Computed values

compound	space group	method	cell length a [angstrom]	c-axis lattice parameter [angstrom]	mass density [g/cm3]	nearest-neighbor distance averaged over all atoms [angstrom]	mean Te–neighbor distance (6 nearest neighbors) [angstrom]
rhombohedral Sn2STe	R-3m, no. 166	PBEsol	4.264	20.66	6.080	2.953	3.119